Calculations on α-PbO2-type TiO2 with 2 Pb for Ti and 2 O vacancies in 8 formula units (lowest arrangement found, stress-free) with r2SCAN+rVV10 (remark: this method missed its lab check; the rutile cell is probably only metastable; the rutile cell is partly reconstructed; the α-PbO2-type cell is probably only metastable; the α-PbO2-type cell is partly reconstructed; these methods wrongly put other TiO2 phases below rutile; the α-PbO2-type cell's phonons weren't tested) yield an energy relative to the rutile phase of -37.3 meV per formula unit.

With HSE06 on r2SCAN+rVV10 geometries, we obtain for α-PbO2-type TiO2 with 2 V for Ti and 2 N for O in 8 formula units (lowest arrangement found, stress-free) (remark: the same calculation in r2SCAN+rVV10 missed its lab check; these methods wrongly put other TiO2 phases below rutile; the α-PbO2-type cell's phonons weren't tested) an energy relative to the rutile phase of 24.7 meV per formula unit.

With GGA-PBEsol, we obtain for In-substituted anatase TiO₂ with 2 In on the Ti sublattice and 1 vacancy on the O sublattice per 12 f.u. (lowest arrangement found, stress-free) (remark: the same calculation in r2SCAN+rVV10 missed its lab check; the rutile cell can't hold a distortion that may lower it; these methods wrongly put other TiO2 phases below rutile) an energy relative to the rutile phase of -33.6 meV per formula unit.

Calculations on La-substituted anatase TiO₂ with 2 La on the Ti sublattice and 1 vacancy on the O sublattice per 12 f.u. (lowest arrangement found, stress-free) with DFT-LDA (remark: the same calculation in r2SCAN+rVV10 missed its lab check; the rutile cell is probably only metastable; the rutile cell is partly reconstructed; the rutile cell can't hold a distortion that may lower it; the anatase cell is partly reconstructed; these methods wrongly put other TiO2 phases below rutile) yield an energy relative to the rutile phase of -61.1 meV per formula unit.

With GGA-PBEsol, we obtain for brookite TiO2 with 2 Y for Ti and 1 O vacancy in 8 formula units (lowest arrangement found, stress-free) (remark: the same calculation in r2SCAN+rVV10 missed its lab check; the brookite cell is partly reconstructed; these methods wrongly put other TiO2 phases below rutile; the brookite cell's phonons weren't tested) an energy relative to the rutile phase of -147.4 meV per formula unit.

With r2SCAN+rVV10, we obtain for brookite-type TiO₂ in which germanium replaces 5 of the titanium atoms in 8 formula units (one quasi-random cell, stress-free) (remark: this method missed its lab check; these methods wrongly put other TiO2 phases below rutile; the brookite cell's phonons weren't tested) an energy relative to the rutile phase of 84.0 meV per formula unit.

Calculations on brookite TiO2 with 1 Al for Ti and 1 Sb for Ti in 16 formula units (lowest arrangement found, stress-free) with GGA-PBEsol (remark: the same calculation in r2SCAN+rVV10 missed its lab check; these methods wrongly put other TiO2 phases below rutile; the brookite cell's phonons weren't tested) yield an energy relative to the rutile phase of -16.2 meV per formula unit.

With DFT-LDA, we obtain for (Al, Sb) co-doped anatase TiO₂ (2 Al_Ti + 2 Sb_Ti in 8 f.u.) (lowest arrangement found, stress-free) (remark: the same calculation in r2SCAN+rVV10 missed its lab check; these methods wrongly put other TiO2 phases below rutile) an energy relative to the rutile phase of 116.9 meV per formula unit.

With GGA-PBEsol, we obtain for anatase TiO2 with 2 Y for Ti and 1 W for Ti in 8 formula units (lowest arrangement found, stress-free) (remark: the same calculation in r2SCAN+rVV10 missed its lab check; the anatase cell is partly reconstructed; these methods wrongly put other TiO2 phases below rutile) an energy relative to the rutile phase of -104.0 meV per formula unit.

With HSE06 on r2SCAN+rVV10 geometries, we obtain for Gd-substituted anatase TiO₂ with 2 Gd on the Ti sublattice and 1 vacancy on the O sublattice per 16 f.u. (lowest arrangement found, stress-free) (remark: the same calculation in r2SCAN+rVV10 missed its lab check; the rutile cell is partly reconstructed; the rutile cell can't hold a distortion that may lower it; the anatase cell is probably only metastable; these methods wrongly put other TiO2 phases below rutile) an energy relative to the rutile phase of -85.8 meV per formula unit.

Calculations on Bi-substituted anatase TiO₂ with 2 Bi on the Ti sublattice and 1 vacancy on the O sublattice per 16 f.u. (lowest arrangement found, stress-free) with r2SCAN+rVV10 (remark: this method missed its lab check; the rutile cell can't hold a distortion that may lower it; the anatase cell is partly reconstructed; these methods wrongly put other TiO2 phases below rutile) yield an energy relative to the rutile phase of -1.6 meV per formula unit.

Calculations on Be-substituted anatase TiO₂ with 1 Be on the Ti sublattice and 1 vacancy on the O sublattice per 12 f.u. (lowest arrangement found, stress-free) with DFT-LDA (remark: the same calculation in r2SCAN+rVV10 missed its lab check; these methods wrongly put other TiO2 phases below rutile) yield an energy relative to the rutile phase of -35.1 meV per formula unit.

With DFT-LDA, we obtain for TiO₂:Sn (α-PbO₂ structure, 1 Sn_Ti in the 16-f.u. cell) (stress-free) (remark: the same calculation in r2SCAN+rVV10 missed its lab check; these methods wrongly put other TiO2 phases below rutile; the α-PbO2-type cell's phonons weren't tested) an energy relative to the rutile phase of -32.2 meV per formula unit.

With DFT-LDA, we obtain for (Sc, Ta) co-doped anatase TiO₂ (1 Sc_Ti + 1 Ta_Ti in 8 f.u.) (lowest arrangement found, stress-free) (remark: the same calculation in r2SCAN+rVV10 missed its lab check; these methods wrongly put other TiO2 phases below rutile) an energy relative to the rutile phase of -34.8 meV per formula unit.

Calculations on the alpha-PbO₂-type polymorph of TiO₂ with 1 yttrium and 1 antimony co-substituted for titanium in every 8 formula units (lowest arrangement found, stress-free) with HSE06 on r2SCAN+rVV10 geometries (remark: the same calculation in r2SCAN+rVV10 missed its lab check; these methods wrongly put other TiO2 phases below rutile; the α-PbO2-type cell's phonons weren't tested) yield an energy relative to the rutile phase of -39.5 meV per formula unit.

Calculations on brookite TiO2 with 2 Al for Ti and 2 Ta for Ti in 8 formula units (lowest arrangement found, stress-free) with DFT-LDA (remark: the same calculation in r2SCAN+rVV10 missed its lab check; these methods wrongly put other TiO2 phases below rutile; the brookite cell's phonons weren't tested) yield an energy relative to the rutile phase of -32.7 meV per formula unit.

With GGA-PBEsol, we obtain for α-PbO2-type TiO2 with 1 Ca for Ti and 1 O vacancy in 8 formula units (lowest arrangement found, stress-free) (remark: the same calculation in r2SCAN+rVV10 missed its lab check; the α-PbO2-type cell is partly reconstructed; these methods wrongly put other TiO2 phases below rutile; the α-PbO2-type cell's phonons weren't tested) an energy relative to the rutile phase of -51.2 meV per formula unit.

Calculations on α-PbO2-type TiO2 with 2 In for Ti and 1 O vacancy in 8 formula units (lowest arrangement found, stress-free) with HSE06 on r2SCAN+rVV10 geometries (remark: the same calculation in r2SCAN+rVV10 missed its lab check; the α-PbO2-type cell is partly reconstructed; these methods wrongly put other TiO2 phases below rutile; the α-PbO2-type cell's phonons weren't tested) yield an energy relative to the rutile phase of 55.0 meV per formula unit.

Calculations on α-PbO2-type TiO2 with 1 Ba for Ti and 2 F for O in 8 formula units (lowest arrangement found, stress-free) with GGA-PBEsol (remark: the same calculation in r2SCAN+rVV10 missed its lab check; the rutile cell is partly reconstructed; the α-PbO2-type cell is partly reconstructed; these methods wrongly put other TiO2 phases below rutile; the α-PbO2-type cell's phonons weren't tested) yield an energy relative to the rutile phase of -36.9 meV per formula unit.

Calculations on α-PbO2-type TiO2 with 1 Ge for Ti in 16 formula units (stress-free) with GGA-PBEsol (remark: the same calculation in r2SCAN+rVV10 missed its lab check; these methods wrongly put other TiO2 phases below rutile; the α-PbO2-type cell's phonons weren't tested) yield an energy relative to the rutile phase of -18.5 meV per formula unit.

Calculations on the alpha-PbO₂-type polymorph of TiO₂ with 1 strontium and 2 tantalum co-substituted for titanium in every 8 formula units (lowest arrangement found, stress-free) with GGA-PBEsol (remark: the same calculation in r2SCAN+rVV10 missed its lab check; the α-PbO2-type cell is partly reconstructed; these methods wrongly put other TiO2 phases below rutile; the α-PbO2-type cell's phonons weren't tested) yield an energy relative to the rutile phase of -93.7 meV per formula unit.

With GGA-PBEsol, we obtain for brookite TiO2 with 2 Al for Ti and 2 F for O in 8 formula units (lowest arrangement found, stress-free) (remark: the same calculation in r2SCAN+rVV10 missed its lab check; these methods wrongly put other TiO2 phases below rutile; the brookite cell's phonons weren't tested) an energy relative to the rutile phase of -16.0 meV per formula unit.

Calculations on the alpha-PbO₂-type polymorph of TiO₂ with 1 nitrogen and 1 fluorine co-substituted for oxygen in every 8 formula units (lowest arrangement found, stress-free) with GGA-PBEsol (remark: the same calculation in r2SCAN+rVV10 missed its lab check; these methods wrongly put other TiO2 phases below rutile; the α-PbO2-type cell's phonons weren't tested) yield an energy relative to the rutile phase of -9.6 meV per formula unit.

With HSE06 on r2SCAN+rVV10 geometries, we obtain for α-PbO2-type TiO2 with 1 Y for Ti and 1 P for Ti in 8 formula units (lowest arrangement found, stress-free) (remark: the same calculation in r2SCAN+rVV10 missed its lab check; the α-PbO2-type cell is partly reconstructed; these methods wrongly put other TiO2 phases below rutile; the α-PbO2-type cell's phonons weren't tested) an energy relative to the rutile phase of -39.1 meV per formula unit.

Calculations on α-PbO2-type TiO2 with 4 Al for Ti and 2 O vacancies in 16 formula units (lowest arrangement found, stress-free) with HSE06 on r2SCAN+rVV10 geometries (remark: the same calculation in r2SCAN+rVV10 missed its lab check; these methods wrongly put other TiO2 phases below rutile; the α-PbO2-type cell's phonons weren't tested) yield an energy relative to the rutile phase of 41.2 meV per formula unit.

Calculations on beryllium- and fluorine-doped TiO₂ anatase (1 Be in place of titanium and 2 F in place of oxygen in 16 formula units) (lowest arrangement found, stress-free) with HSE06 on r2SCAN+rVV10 geometries (remark: the same calculation in r2SCAN+rVV10 missed its lab check; the rutile cell is partly reconstructed; the rutile cell can't hold a distortion that may lower it; these methods wrongly put other TiO2 phases below rutile) yield an energy relative to the rutile phase of -55.5 meV per formula unit.

With GGA-PBEsol, we obtain for an α-PbO₂-type TiO₂ supercell (8 formula units) containing 1 La_Ti and 1 F_O substitutional defects (lowest arrangement found, stress-free) (remark: the same calculation in r2SCAN+rVV10 missed its lab check; the rutile cell is partly reconstructed; the α-PbO2-type cell is partly reconstructed; these methods wrongly put other TiO2 phases below rutile; the α-PbO2-type cell's phonons weren't tested) an energy relative to the rutile phase of -14.4 meV per formula unit.

With DFT-LDA, we obtain for anatase-phase TiO₂ with 1 Al substituted for Ti and 1 Li inserted interstitially in a cell of 16 formula units (lowest arrangement found, stress-free) (remark: the same calculation in r2SCAN+rVV10 missed its lab check; the rutile cell can't hold a distortion that may lower it; these methods wrongly put other TiO2 phases below rutile) an energy relative to the rutile phase of -41.4 meV per formula unit.

With r2SCAN+rVV10, we obtain for brookite TiO2 with 2 Zn for Ti and 2 O vacancies in 8 formula units (lowest arrangement found, stress-free) (remark: this method missed its lab check; the rutile cell is probably only metastable; these methods wrongly put other TiO2 phases below rutile; the brookite cell's phonons weren't tested) an energy relative to the rutile phase of -85.7 meV per formula unit.

With HSE06 on r2SCAN+rVV10 geometries, we obtain for anatase-phase TiO₂ with 2 Y substituted for Ti and 2 Li inserted interstitially in a cell of 8 formula units (lowest arrangement found, stress-free) (remark: the same calculation in r2SCAN+rVV10 missed its lab check; the anatase cell is partly reconstructed; these methods wrongly put other TiO2 phases below rutile) an energy relative to the rutile phase of -86.0 meV per formula unit.

With DFT-LDA, we obtain for anatase-phase TiO₂ with 2 Ga substituted for Ti and 2 Li inserted interstitially in a cell of 8 formula units (lowest arrangement found, stress-free) (remark: the same calculation in r2SCAN+rVV10 missed its lab check; functionals give different forms of the rutile cell; these methods wrongly put other TiO2 phases below rutile) an energy relative to the rutile phase of -62.1 meV per formula unit.

Calculations on anatase-phase TiO₂ with 1 Ga substituted for Ti and 1 Li inserted interstitially in a cell of 8 formula units (lowest arrangement found, stress-free) with DFT-LDA (remark: the same calculation in r2SCAN+rVV10 missed its lab check; these methods wrongly put other TiO2 phases below rutile) yield an energy relative to the rutile phase of -56.8 meV per formula unit.